{"formula": "non-crystalline Ga-Zn oxide of metal composition Ga:Zn = 2:1", "case": "Zn atom (neighbours O at 1.91, 1.96, 1.98 and 2.14 Å; nearest metal Ga at 3.17 Å; 2.46 Å from the defect) at interstitial H (charge +1; as a hydroxyl; nearest metals Ga at 2.4 Å, Zn at 2.5 Å, Zn at 2.6 Å, Ga at 2.8 Å and Ga at 3.1 Å)", "xc": "HSE06 ΔSCF on r2SCAN geometries", "remark": "not checked against measurements; a learned potential made the glass; without the cell's charged background, about 0.2 eV higher per unit of positive charge", "core-level Zn 2p binding-energy shift (relative to its element's mean in the defect-free film) [eV]": 0.64}
{"formula": "amorphous In-Ga-Zn oxide (In:Ga:Zn = 3:1:2)", "case": "metal atom (of those within 4 Å) whose 1s level changes most at an O vacancy (charge +2)", "xc": "LAK ΔSCF on r2SCAN geometries", "remark": "not checked against measurements; a learned potential made the glass; without the cell's charged background, about 0.2 eV higher per unit of positive charge; some sites include a lasting rearrangement of the glass", "core-level Zn 2p binding-energy shift (relative to its element's mean in the defect-free film, mean over 12 sites where that is Zn) [eV]": 0.52, "core-level Zn 2p binding-energy shift (relative to its element's mean in the defect-free film, lowest of 12 sites where that is Zn) [eV]": -0.03, "core-level Zn 2p binding-energy shift (relative to its element's mean in the defect-free film, highest of 12 sites where that is Zn) [eV]": 0.97, "core-level Zn 2p binding-energy shift (relative to its element's mean in the defect-free film, mean over the 6 sites where it's bonded to 4 O) [eV]": 0.46}
{"formula": "amorphous mixed oxide of indium, gallium and zinc in the atomic proportions 2:1:3", "case": "Zn atom (with a share of the trapped electrons; neighbours O at 1.95 and 2.04 Å; H at 1.74 Å; nearest metal In at 2.57 Å; 1.15 Å from the defect) at an O vacancy holding one H (charge -1; as H on metal; the missing O was bonded to 1 In and 2 Zn; nearest metals Zn at 1.2 Å, In at 1.8 Å, Zn at 2.0 Å, Zn at 3.2 Å and Zn at 3.3 Å)", "xc": "LAK ΔSCF on r2SCAN geometries", "remark": "not checked against measurements; a learned potential made the glass; it may ionize in a larger cell; metals trap two of the electrons, and in HSE06 such forms are almost never as stable as charge +1; without the cell's charged background, about 0.2 eV higher per unit of positive charge", "core-level Zn 2p binding-energy shift (relative to its element's mean in the defect-free film) [eV]": 0.06}
{"formula": "amorphous mixed oxide of indium, gallium and zinc in the atomic proportions 1:3:6", "case": "Zn atom (neighbours O at 1.89, 1.95 and 2.02 Å; H at 1.71 Å; nearest metal Zn at 2.86 Å; 1.71 Å from the defect) at interstitial H (charge -1; as H on metal; nearest metals Zn at 1.7 Å, Zn at 1.8 Å, Zn at 1.9 Å, Zn at 2.4 Å and Ga at 3.1 Å)", "xc": "r2SCAN ΔSCF", "remark": "not checked against measurements; a learned potential made the glass; usually not the lowest form at this charge; includes a lasting rearrangement of the glass; without the cell's charged background, about 0.2 eV higher per unit of positive charge", "core-level Zn 2p binding-energy shift (relative to its element's mean in the defect-free film) [eV]": 0.22}